According to r2SCAN with HSE06 band edges, Sc on Pb's site in tetragonal PbTiO3 [P4mm] (in the growth that favours it most, with chemical potentials relative to the elements of -5.62 eV for Sc and 0 eV for Pb) (remark: not checked against measurements) has a formation energy at the VBM for charge state +1 of -0.95 eV, a formation energy at the VBM for charge state 0 of 2.01 eV and a formation energy with the Fermi level at midgap of 0.57 eV.
According to r2SCAN-D4//ωB97X-D3(BJ), the metathesis reaction SnHCl + BH₃ → SnH₂ + BH₂Cl in the gas phase (remark: not checked against measurements) has a H(products) − H(reactants) at 298 K of 37.1 kJ/mol.
At the harmonic transition-state theory on r2SCAN+rVV10//rev-vdW-DF2 level, the CH₃CH(CH₃)CH₃* → CH₃CH(CH₂)CH₃* + H* step on the (001) face of Al/Cu-terminated η2-CuAl, indexed with b < c < a (remark: the same calculation in rev-vdW-DF2 missed its lab check on barriers) shows a log10 of the forward rate constant in s⁻¹ at 200 °C of -1.8, a log10 of the forward rate constant in s⁻¹ at 300 °C of 0.6, a log10 of the forward rate constant in s⁻¹ at 400 °C of 2.3, a log10 of the site-normalized backward rate constant in s⁻¹ at unit coverages, 300 °C of 1.0 and a log10 of the reactive sticking coefficient at 300 °C of -11.2.
According to PBE0-D3(BJ)//ωB97X-D3(BJ), gaseous Ni(Me-amd)I (Me-amd: N,N'-dimethylacetamidinate) (remark: the singlet is spin-contaminated, so the true gap may be twice this) has a ΔE_ST (singlet minus triplet) of 35.3 kJ/mol.
At the DFT (r2SCAN) level, the complex formed by gallium-site beryllium and gallium-site tin in β-Ga₂O₃ (charge 0, at a 4-fold site of Ga and a 6-fold site of Ga, Cs symmetry, atom: the defect's Be, with 4 O as neighbours) shows a largest wavenumber from the one-atom partial Hessian (rest of the lattice frozen) of 716 cm^-1, a second-highest vibrational wavenumber from the single-atom partial Hessian (all other atoms frozen) of 634 cm^-1 and a single-atom vibrational frequency in the softest direction with all other atoms frozen of 427 cm^-1.
According to DD-PBE0 on HSE06 geometries, oxygen-site sulfur in ordered Hf₀.₅Zr₀.₅O₂ [Pc, no. 7] (polar orthorhombic phase, Hf and Zr in alternate (001) planes, charge -1, spin 1/2, on the O site with 1 Hf and 2 Zr at a mean 2.11 Å, about C1 symmetry, nucleus: O with 2 Zr at 2.01 to 2.28 Å and 1 Hf at 2.07 Å, 2.28 Å from the atom with the most spin) has an isotropic ¹⁷O HFCC of -4.91 MHz, an anisotropic part b of the ¹⁷O hyperfine interaction (A∥ = a_iso + 2b) of -2.17 MHz, a nuclear quadrupole coupling constant of ¹⁷O of 2.18 MHz and a site spin magnetisation (Voronoi-cell integration) of 0.048 electrons.
According to DD-PBE0 on HSE06 geometries, silicon-site sulfur in 4H-SiC (4H polytype, charge -1, spin 1/2, on the quasi-cubic site of Si, about Cs symmetry, nucleus: C with 3 Si at 1.86 to 1.88 Å and 1 S at 1.92 Å, with the most spin, mean of 2 alike) has a ¹³C Fermi contact term a of 112 MHz, a ¹³C anisotropic hyperfine parameter b (A∥ = a + 2b) of 16.5 MHz and a site spin magnetisation (Voronoi-cell integration) of 0.191 electrons.
According to DFT (r2SCAN), aluminum-site silicon in corundum (Al₂O₃) (N↑ − N↓ equivalent to 0 μB at q = -1 and 1 μB at q = -2) (remark: it has rearranged away from the named sites; such values missed their lab check) has an E_rel (q = -1, from the q = -2 geometry) of 2.17 eV, a Huang–Rhys factor S for relaxation in charge state -1 from the geometry of charge state -2 of 45, an energy of the effective phonon mode at charge -1, 1D configuration coordinate for the -1/-2 transition of 43 meV, an energy of the effective phonon mode at charge -2, 1D configuration coordinate for the -1/-2 transition of 41 meV and an emission bandwidth at 0 K for hole capture by a center of charge -2 of 0.65 eV.
According to r2SCAN+rVV10, the band of the symmetric Ru-N stretch of N bonded to two C and two Ru (mixed with the motion of the slab's own bonds; skeletal bend at N bonded to two C and two Ru; one mode per cell) at the reacting site after the step Ti(NMe2)4 → Ti(NMe2)3* + NMe2* on Ru(0001), with a quarter layer of O in hcp hollows (2×2) (1.0 nm² cell) (remark: the product may have lower forms) has an average length of the stretching bonds of 2.119 Å, a k_∥ (Cartesian, interatomic, along the bond) of 5.8 eV/Å² and a share of the assigned vibration in the band of 31 %.
According to r2SCAN + transition-state theory, V_O in a-In-Zn-O (In:Zn = 5:1) (average over sites) (remark: a learned potential made the glass; not checked against measurements; leaves out hops that are too fast for the theory, which lowers the mean) has a log10(k/s⁻¹) for the lowest-barrier vacancy jump at 250 °C, q = +2 of 7.6 and a log10(k/s⁻¹) for the lowest-barrier vacancy jump at 400 °C, q = +2 of 8.8.
According to r2SCAN+rVV10//rev-vdW-DF2, AlH(CH₃) on Al/Rh-terminated RhAl(110) in the presence of preadsorbed PF₃ (3.0 × 10¹⁴ cm⁻²) (1.01 nm² of surface per periodic cell) (remark: the same calculation in rev-vdW-DF2 missed its lab check on clean surfaces; a bond is so stretched that an adsorbate may be little more than its pieces) has a ΔE_form with Al(s) and CH₄(g) as reference states of -1.55 eV and a shift in adsorption energy vs. the clean surface (positive if weaker) of 0.01 eV.
According to LAK on r2SCAN geometries, an O atom (bonded to 3 In and 1 Ga at 1.86 to 2.31 Å) in amorphous In-Ga oxide (In:Ga = 2:1) (defect-free, quenched sample 8) (remark: such values missed their lab check; a learned potential made the glass) has a ¹⁷O NMR quadrupolar coupling parameter C_Q of -2.45 MHz.
At the DD-r2SCAN level, the complex formed by a substitutional gold dopant and a substitutional carbon dopant in Si-I (lowest-energy configuration for each charge state) (remark: the spin is unsure) shows a minimum eigenvalue of the elastic dipole tensor P(q = -1), electron chemical potential at the VBM (positive for a defect that expands the host) of -17.1 eV, a median eigenvalue of P_ij for q = -1 and E_F = E_v (positive = lattice expansion) of -17.1 eV and a largest elastic dipole eigenvalue at charge -1, Fermi energy at the valence-band maximum (positive if the lattice expands) of -5.4 eV.
At the DFT (r2SCAN) level, an O atom (bonded to 1 In and 2 Ga; 3.98 Å from the defect) at interstitial H (charge -1; as H on metal; nearest metals In at 1.8 Å, In at 3.0 Å, Ga at 3.1 Å, Ga at 3.2 Å and Ga at 3.2 Å) in a-InGaZnO (In:Ga:Zn = 1:4:1) (remark: not checked against measurements; a learned potential made the glass; usually not the lowest form at this charge; includes a lasting rearrangement of the glass; without the cell's charged background, about 0.2 eV higher per unit of positive charge; with the core hole its sign may differ) shows an initial-state O 1s core-level shift (CLS) from the mean O binding energy in the defect-free film of 0.19 eV and an initial-state chemical shift of the O 1s XPS binding energy from the same atom's defect-free value of -0.29 eV.
According to r2SCAN+rVV10, the band of the skeletal bend at N bonded to two C and two Rh (mixed with the rock of CH3 bonded to N; symmetric Rh-N stretch of N bonded to two C and two Rh; one mode per cell) at the reacting site after the step SiMe3(NMe2) → SiMe3* + NMe2* on bare Rh(111) (1.0 nm² cell) (remark: such values missed their lab check in r2SCAN+rVV10; the product may have lower forms) has a harm. freq. of 525 cm^-1 and a harmonic frequency of the deuterated isotopologue (D replacing H) of 447 cm^-1.
At the LAK with a full core hole on r2SCAN geometries level, an O atom (neighbours Ga at 1.84 Å (which has 4 O), In at 2.13 Å (5 O), In at 2.15 Å (5 O); 2.36 Å from the defect) at an O vacancy (charge 0; the missing O was bonded to 1 In, 1 Ga and 2 Zn; nearest metals Zn at 1.6 Å, Zn at 1.6 Å, In at 2.0 Å, Ga at 2.3 Å and Zn at 3.3 Å) in amorphous In-Ga-Zn oxide (In:Ga:Zn = 2:1:3) (remark: such values missed their lab check; a learned potential made the glass) shows a ΔE_onset (O K-edge XAS, relative to the same atom without the defect) of -0.34 eV and an O K-edge absorption centroid shift relative to the same atom without the defect of -0.29 eV.
According to optB88-vdW on rev-vdW-DF2 geometries, an ordered monolayer of the carboxylic acid C9H18O2 (R-COOH → RCOO* + ½ H2, R = octyl) on bare Pt(111) (4.28 molecules per nm², 2 per cell) (remark: not checked against measurements; noisy by about 0.05 eV) has a work function of the unfunctionalized surface of 5.99 eV.
At the rev-vdW-DF2 level, the band of the antisymmetric C-H stretch of CH3 bonded to C (4 modes per cell) at the reacting site after the step O-H* + SiMe3(NEt2) → O-SiMe2(NEt2)* + CH4 on α-cristobalite SiO₂(101) slab bearing 4.9 single silanols (≡Si-OH) per square nanometer of surface (cell covering 1.6 square nanometres) (remark: the product may have lower forms) shows an average length of the stretching bonds of 1.101 Å.
According to HSE06 ΔSCF on r2SCAN+rVV10 geometries, an O atom (in Cl2MoO2; bonded to Mo, and to 2 Ti of the surface) of reacted MoO2Cl2 (turned into Cl2FMoO2 (with F from the slab, on F and Ti)) on fluorinated anatase TiO2(101), with 5.2 terminal F and 5.2 bridging F per nm² (coverage 0.86 per nm²) (remark: not checked against measurements; other products may be lower) has a chemical shift ΔE_b of the oxygen 1s binding energy relative to oxygen bonded to molybdenum in MoO₂Cl₂ vapour of -0.79 eV.
According to r2SCAN+rVV10, a surface O atom (bonded to 2 Hf; 0.7 Å below the adsorbate-free surface's top heavy atom) beside the adsorbed product of the step O-H* + (O)2Hf(NEtMe)2* → (O)3Hf(NEtMe)* + HNEtMe (earlier: Hf(NEtMe)4 binds at O-H and loses NEtMe as HNEtMe, then the grafted group loses NEtMe as HNEtMe to another O-H) on surface-hydroxylated m-HfO₂(001) (7.6 OH_br/nm²) (at a coverage of 0.95/nm²) (remark: the product may have lower forms) has a bond length d(O-Hf) of 1.97 Å.
According to rev-vdW-DF2, the reaction N(CH3)2* → CH3NCH2* + H* on Al-terminated Al3Ti(110) precovered with 11.4 C per nm² (1.4 nm² cell) (remark: this method missed its lab check on clean surfaces' barriers; the barrier may be too high, as the path starts above the reactants' lowest state; the surface itself rearranges; may include a further rebuilding of the surface) has a ΔE_TS relative to the clean surface (gas-phase reference for both) of -1.15 eV.
At the LAK on r2SCAN geometries level, Zn2SnO4 (P4122) with Sb on 3.12% of the Zn sites (7.7×10²⁰ cm⁻³) (periodic array of neutral dopants, site beside 4 O, at the undoped r2SCAN lattice, site symmetry 2, no spin-orbit coupling) (remark: the same calculation in HSE06 missed its lab check; the Fermi level is uncertain) shows a Fermi level position above the VBM of 3.320 eV and a shift of the absorption edge to higher energy of 1.050 eV.
At the r2SCAN-D4/SMD//B3LYP-D4 level, the aqueous cleavage of the Si-O bond of Si(OSi(OH)3)F2-OSi(OH)3 (a cluster model of SiO2) by acid hydrolysis with H3O⁺ (with 3 extra explicit water molecules and 1 M etchant, via an associative route other than the lowest route identified) (remark: this method missed its lab check; probably too high, as the hydronium must stay beside the bond) shows a Gibbs free energy barrier at 25 °C (largest rise from the reactants or any preceding minimum) of 70.4 kJ/mol.
At the HSE06-D3(BJ)//r2SCAN+rVV10 level, the reaction Bi (adatom) + Si (top layer) → Bi (top layer) + Si (adatom) (an adatom's exchange into the top layer) on clean Si0.75Ge0.25(001)-2×1, strained to the lattice of Si (−1.0%) (2.36 nm² cell) (remark: not checked against measurements; one random arrangement of the alloy) shows a ΔE‡ (largest minimum-to-saddle-point energy rise) of 1.18 eV and a reverse barrier (largest rise from a minimum to a saddle) of 1.25 eV.
According to r2SCAN+rVV10 on rescaled r2SCAN geometries, Br trapped at a vacancy of Al in AlTiN₂ [I4₁/amd, no. 141] (Br coordinated by 6 N, 3 Ti and 1 Al, one Ti atom moved onto a site of Al, vacancy formation energy included, Br supplied by HBr releasing H₂, removed Al referenced to elemental Al) (remark: not checked against measurements) has a solution energy without ZPE correction of 9.23 eV and an energy of dissolution (r2SCAN ZPVE included) of 9.25 eV.
At the r2SCAN+rVV10//rev-vdW-DF2 level, the reaction CHOH* → COH* + H* on Si-terminated HfSi(210) (axes b < c < a) (remark: the same calculation in rev-vdW-DF2 missed its lab check) shows an activation barrier relative to the adsorbed reactant of 1.25 eV.
At the rev-vdW-DF2 level, adsorbed SiHCl₂ on the Si-terminated tetragonal-phase WSi₂(112) slab with a preadsorbed N(CH₃)₂ coverage of 4.0 nm⁻² (1.24 nm² of surface per periodic cell) (remark: this method missed its lab check on clean surfaces) shows an E_f [HCl(g)/SiH₄(g)/H₂(g) reference] of -2.02 eV.
At the optB86b-vdW on r2SCAN geometries level, carbon-site gallium in W₂C [P3̄1m, no. 162] (most favorable crystallographically distinct site) (remark: not checked against measurements) shows a heat of solution of gallium (references: bulk Ga, diamond-phase carbon) of 4.73 eV.
According to harmonic transition-state theory on optB88-vdW//rev-vdW-DF2, the reaction CoCp(CO)2* → Co(CO)2* + (Cp)* on Si-terminated CoSi2(111) precovered with 6.1 Co per nm² (1.49 nm² of surface per periodic cell) (remark: the same calculation in rev-vdW-DF2 missed its lab check on clean surfaces' barriers; may be too fast, as any rise to the separated fragments isn't counted; DFT didn't follow the whole path) has a log10 of the reactive sticking coefficient at 300 °C of 0.0.
At the r2SCAN+rVV10//rev-vdW-DF2 level, Al(CH₃)₃* on Al-terminated D0₂₃ (tI16) ZrAl₃(110) (remark: the same calculation in rev-vdW-DF2 missed its lab check; some starts fell apart, so it may be short-lived) shows an adsorption energy, with more negative values meaning stronger binding of -1.44 eV and a formation energy (reference species: Al(s), CH₄(g), H₂(g)) of 0.74 eV.
At the hybrid DFT (HSE06) level, vanadium (V, which isn't a vacancy) on Al's site in Al4Sb3As [P-43m] (an ordered alloy) (remark: this method missed its lab check on levels) shows an emission bandwidth at 300 K for hole capture by a center of charge -1 of 0.22 eV.
At the hybrid DFT (HSE06) level, a vacancy of O in rutile SnO2 [P42/mnm] (net spin 1 μB at charge +1 and 0 μB at charge 0) (remark: from an extrapolated curve; such barriers missed their lab check, and real ones can be far lower) shows a classical electron trapping barrier from configuration-coordinate potential energy curves, defect charge +1 before capture of 0.04 eV, a Marcus-theory energy barrier to electron capture, initial charge +1 of 0.06 eV and a Marcus barrier height for hole trapping at the defect with charge 0 of 0.83 eV.